Calculated properties

| formula | case | theory | remark | result |
|---|---|---|---|---|
| fluorine incorporated in place of oxygen in an amorphous In-Zn-O network (In-to-Zn ratio of 1 to 1) | four-coordinate oxygen site, bonds before substitution 1.93, 1.95 and 2.18 Å to Zn and 2.05 Å to In, εF at the CBM, ½F2 and ½O2 as references | DD-PBE0 | a learned potential made the glass; not checked against measurements; one site in one model; includes a lasting rearrangement of the glass | charged-state formation energy (q = -1) 3.28 eV |
| an S vacancy near the interface of h-BN on monolayer MoS2 | 1.5 Å into the monolayer MoS2 from interface 2, at a site bonded to 3 Mo, Fermi level at the VBM of monolayer MoS2, against orthorhombic S8 | r²SCAN+rVV10 | one site in one model; not converged with the cell's size; a broken-symmetry spin state; not checked against measurements | ΔHf (q = -1) 4.41 eV |
| O interstitial in amorphous In-Ga-Zn-O (In:Ga:Zn = 4:1:1) | mean across sites, EF at CBM, reservoir ½O2 | r²SCAN | a learned potential made the glass; not checked against measurements, and a related check on crystals missed | charged-state formation energy (q = 0) 0.59 eV; charged-state formation energy (q = -2) -0.51 eV |
| cyclo[CH2CH2CH2CH2CH] adsorbed on Si-terminated IrSi(011) (axes b < a < c) | - | optB88-vdW//rev-vdW-DF2 | the same calculation in rev-vdW-DF2 missed its lab check | formation energy referenced to gas-phase CH4 and H2 2.85 eV |